DFT results

## In2Se3 [P-3m1]
r2SCAN+rVV10 results
remark: the crystal is unstable
energy cost of selenium loss to the elemental solid: 0.65 eV per Se atom

## S1 Se1 Zr1 [P3m1]
r2SCANh results
energy cost of selenium loss to the elemental solid: 1.24 eV per Se atom
relative mass loss Δm/m0 for the first Se removal step: 9.8 %